Simulation summary

crystal  space group  case  functional  remark  result
monoclinic Ga2O3  -  gallium-site rhenium, charge +1, spin 3/2, on the Ga site with 6 O at a mean 2.00 Å, about Cs symmetry, nucleus: Ga with 4 O at 1.82 to 1.85 Å, 3.39 Å from the atom with the most spin, mean of 2 alike  hybrid DFT (HSE06)  the isotropic part lacks core polarization  gallium-69 hyperfine parameter along the principal axis of weakest coupling 14.2 MHz; intermediate-magnitude principal value of the ⁶⁹Ga hyperfine tensor 14.4 MHz; gallium-69 hyperfine parameter along the principal axis of strongest coupling 17.8 MHz
regular O site near the amorphous Al2O3/SnO(001) interface  -  2.6 Å into the amorphous Al2O3 from interface 2, total charge +1, reaction: O-H → H on another O, sought towards the channel's middle  r2SCAN+rVV10 + transition-state theory with a kT/h prefactor  one path at one site in one model; not checked against measurements  log10 kr (s⁻¹, ZPE-corrected, T = 125 °C) -1.0; log10 kr (s⁻¹, ZPE-corrected, T = 400 °C) 4.9
the reaction Co(acac)2* → Co(acac)* + acac* on Co/Si-terminated CoSi2(110)  -  acac: acetylacetonate  harmonic transition-state theory on rev-vdW-DF2  this method missed its lab check on barriers  base-10 logarithm of the forward reaction rate constant in s⁻¹ at 200 °C 3.5; base-10 logarithm of the forward reaction rate constant in s⁻¹ at 300 °C 5.3; base-10 logarithm of the forward reaction rate constant in s⁻¹ at 400 °C 6.5; lg(k_rev/s⁻¹) at 300 °C, site-normalised, unit coverages -8.4; log₁₀ of the surface reaction probability per collision from the gas phase at 300 °C 0.0
wurtzite OZn  P6_3mc, #186  oxygen-site nitrogen adjacent to interstitial hydrogen, M_tot = 1 μ_B at q = +1, M_tot = 0 μ_B at q = 0, metastable state at q = 0  DFT (r2SCAN)  one charge would lose its carrier to a band; such values missed their lab check  ħΩ (charge +1, +1/0 configuration coordinate) 19 meV; relaxation energy in charge state 0, from the equilibrium geometry of charge state +1 0.30 eV; dimensionless Huang–Rhys coupling constant S for the defect relaxing in charge state 0 from its charge +1 geometry 6.6; ħΩ (charge 0, +1/0 configuration coordinate) 25 meV; emission FWHM at 0 K for electron capture in charge state +1 0.31 eV
Mg at the Σ11 (113) symmetric tilt boundary about [1-10] in fcc Rh  -  replacing Rh, 8.35 solute atoms per nm²  r2SCAN + Landauer transport  this method missed its lab check on pure metals' clean boundaries; may not be converged  impurity-induced excess boundary resistance (resistance × area) 0.518 fΩ m²; areal resistance 0.713 fΩ m²; mean electron reflection probability 62.7 %; ballistic Landauer conductance per unit area 0.8795 ×10¹⁵ S/m²
a-InGaZnO (In:Ga:Zn = 5:1:6)  -  Ga atom (bonded to 4 O; 3.90 Å from the defect) at an O vacancy (charge 0; the missing O was bonded to 1 In and 3 Zn; nearest metals In at 1.8 Å, Zn at 1.9 Å, Zn at 2.1 Å, Zn at 2.7 Å and Zn at 3.7 Å)  DFT (r2SCAN)  not checked against measurements; a learned potential made the glass; with the core hole its sign may differ  initial-state ΔBE(Ga 1s) vs. the Ga mean in the defect-free film -0.09 eV; initial-state chemical shift of the Ga 1s XPS binding energy from the same atom's defect-free value 0.13 eV
Ge(100)-(2×1), with one H on each dimer atom  -  reaction Ge-H* + ZrCp(NMe2)3 → Ge-Zr(C5H5)(NMe2)2* + HNMe2 (ligand exchange on a hydrogen-ended surface), 1.28 nm² cell  r2SCAN+rVV10  not checked against measurements; a lower path may exist  activation energy from the adsorbed state 0.21 eV; energy of the transition state above the separated reactants -0.45 eV; reverse barrier height with respect to the products in their adsorbed state 0.72 eV; maximum uphill energy along the full pathway through desorption, from any state to any later one 0.53 eV
interstitial Ag in amorphous GeSe2  -  defect charge +1, EF at mid-gap, mean over cells (lowest-energy site in each)  r2SCAN+rVV10 on r2SCAN geometries  not checked against measurements; a learned potential made the glass; the guest binds to a flaw of the glass in some cells; the glass settled further in some cells  solution energy referenced to bulk Ag 0.18 eV; E_sol vs. isolated Ag atom -2.99 eV